{"compound": "tetragonal GeSi5(100)", "space_group": "I-4m2", "system": "7.7 Å film, hydrogen-capped", "method": "DFT-PBE", "valence band maximum below the vacuum level [eV]": 4.62}